Simulation summary

According to DFT-r2SCAN, the (011) surface of Sc2ZrN (Immm) (ending in half a plane of Zr over Sc) has a specific surface energy of 1.63 J/m^2. At the DFT-r2SCAN level, the (100) face of SnV4S8 (F-43m) (terminated by 2 S, with 2 S and 2 V beneath) shows a specific surface energy of 0.35 J/m^2.